{"compound": "LaTaO4", "space_group": "I41/a", "system": "electrons in the conduction band", "method": "r²SCAN + spin-orbit coupling", "thermoelectric power (TEP) at room temperature with doping of 1e+18 per cubic centimetre [uV/K]": -748, "thermoelectric power (TEP) at room temperature with doping of 1e+19 per cubic centimetre [uV/K]": -550, "thermoelectric power (TEP) at room temperature with doping of 1e+20 per cubic centimetre [uV/K]": -352, "thermoelectric power (TEP) at room temperature with doping of 1e+21 per cubic centimetre [uV/K]": -156}
{"compound": "CuInTeS", "space_group": "I212121", "system": "free holes", "method": "HSE06 + spin-orbit coupling", "thermoelectric power (TEP) at room temperature with doping of 1e+18 per cubic centimetre [uV/K]": 351, "thermoelectric power (TEP) at room temperature with doping of 1e+19 per cubic centimetre [uV/K]": 181, "thermoelectric power (TEP) at room temperature with doping of 1e+20 per cubic centimetre [uV/K]": 100, "thermoelectric power (TEP) at room temperature with doping of 1e+21 per cubic centimetre [uV/K]": 49}
{"compound": "Sr2MgBiP", "space_group": "Cmc21", "system": "free holes", "method": "r²SCAN + spin-orbit coupling", "remark": "The undoped crystal's own electrons and holes change the coefficient by 10 μV/K or more up to 10¹⁸ per cm³ at 900 K, and the second set's often at heavier doping and lower temperature too. Those values hang on the gap, and on giving electrons and holes the same relaxation time. r2SCAN usually makes a gap too narrow. HSE06 gives these bands a gap of 0.95 eV", "thermoelectric power (TEP) at room temperature with doping of 1e+18 per cubic centimetre [uV/K]": 338, "thermoelectric power (TEP) at room temperature with doping of 1e+19 per cubic centimetre [uV/K]": 162, "thermoelectric power (TEP) at room temperature with doping of 1e+20 per cubic centimetre [uV/K]": 64, "thermoelectric power (TEP) at room temperature with doping of 1e+21 per cubic centimetre [uV/K]": 26}
{"compound": "Ca2Ti2SnO8", "space_group": "C2/m", "system": "free holes", "method": "r²SCAN + spin-orbit coupling", "thermoelectric power (TEP) at room temperature with doping of 1e+18 per cubic centimetre [uV/K]": 768, "thermoelectric power (TEP) at room temperature with doping of 1e+19 per cubic centimetre [uV/K]": 570, "thermoelectric power (TEP) at room temperature with doping of 1e+20 per cubic centimetre [uV/K]": 372, "thermoelectric power (TEP) at room temperature with doping of 1e+21 per cubic centimetre [uV/K]": 184}
{"compound": "orthorhombic perovskite YGaO3", "system": "free holes", "method": "HSE06 + spin-orbit coupling", "thermoelectric power (TEP) at room temperature with doping of 1e+18 per cubic centimetre [uV/K]": 687, "thermoelectric power (TEP) at room temperature with doping of 1e+19 per cubic centimetre [uV/K]": 490, "thermoelectric power (TEP) at room temperature with doping of 1e+20 per cubic centimetre [uV/K]": 304, "thermoelectric power (TEP) at room temperature with doping of 1e+21 per cubic centimetre [uV/K]": 170}
{"compound": "SrAuScTe3", "space_group": "P21/m", "system": "holes", "method": "HSE06 + spin-orbit coupling", "thermoelectric power (TEP) at room temperature with doping of 1e+18 per cubic centimetre [uV/K]": 364, "thermoelectric power (TEP) at room temperature with doping of 1e+19 per cubic centimetre [uV/K]": 181, "thermoelectric power (TEP) at room temperature with doping of 1e+20 per cubic centimetre [uV/K]": 61, "thermoelectric power (TEP) at room temperature with doping of 1e+21 per cubic centimetre [uV/K]": 19}
{"compound": "inverse spinel MgIn2O4", "space_group": "Imma", "system": "electrons in the conduction band", "method": "r²SCAN + spin-orbit coupling", "thermoelectric power (TEP) at room temperature with doping of 1e+18 per cubic centimetre [uV/K]": -314, "thermoelectric power (TEP) at room temperature with doping of 1e+19 per cubic centimetre [uV/K]": -136, "thermoelectric power (TEP) at room temperature with doping of 1e+20 per cubic centimetre [uV/K]": -36}
{"compound": "NaSr3Be3(BO3)3F4", "space_group": "R3m", "system": "holes", "method": "r²SCAN + spin-orbit coupling", "thermoelectric power (TEP) at room temperature with doping of 1e+18 per cubic centimetre [uV/K]": 594, "thermoelectric power (TEP) at room temperature with doping of 1e+19 per cubic centimetre [uV/K]": 397, "thermoelectric power (TEP) at room temperature with doping of 1e+20 per cubic centimetre [uV/K]": 212, "thermoelectric power (TEP) at room temperature with doping of 1e+21 per cubic centimetre [uV/K]": 81}
{"compound": "CaGa2As2O7", "space_group": "R32", "system": "electrons in the conduction band", "method": "HSE06 + spin-orbit coupling", "thermoelectric power (TEP) at room temperature with doping of 1e+18 per cubic centimetre [uV/K]": -655, "thermoelectric power (TEP) at room temperature with doping of 1e+19 per cubic centimetre [uV/K]": -457, "thermoelectric power (TEP) at room temperature with doping of 1e+20 per cubic centimetre [uV/K]": -259, "thermoelectric power (TEP) at room temperature with doping of 1e+21 per cubic centimetre [uV/K]": -74}
{"compound": "ZrMo2O8", "space_group": "C2/c", "system": "holes", "method": "r²SCAN + spin-orbit coupling", "thermoelectric power (TEP) at room temperature with doping of 1e+18 per cubic centimetre [uV/K]": 722, "thermoelectric power (TEP) at room temperature with doping of 1e+19 per cubic centimetre [uV/K]": 524, "thermoelectric power (TEP) at room temperature with doping of 1e+20 per cubic centimetre [uV/K]": 328, "thermoelectric power (TEP) at room temperature with doping of 1e+21 per cubic centimetre [uV/K]": 147}
{"compound": "LaCuW2O8", "space_group": "P-1", "system": "electrons", "method": "r²SCAN + spin-orbit coupling", "thermoelectric power (TEP) at room temperature with doping of 1e+18 per cubic centimetre [uV/K]": -629, "thermoelectric power (TEP) at room temperature with doping of 1e+19 per cubic centimetre [uV/K]": -432, "thermoelectric power (TEP) at room temperature with doping of 1e+20 per cubic centimetre [uV/K]": -238, "thermoelectric power (TEP) at room temperature with doping of 1e+21 per cubic centimetre [uV/K]": -75}
{"compound": "AgMg2InSe4", "space_group": "I-42m", "system": "free holes", "method": "r²SCAN + spin-orbit coupling", "thermoelectric power (TEP) at room temperature with doping of 1e+18 per cubic centimetre [uV/K]": 587, "thermoelectric power (TEP) at room temperature with doping of 1e+19 per cubic centimetre [uV/K]": 391, "thermoelectric power (TEP) at room temperature with doping of 1e+20 per cubic centimetre [uV/K]": 211, "thermoelectric power (TEP) at room temperature with doping of 1e+21 per cubic centimetre [uV/K]": 91}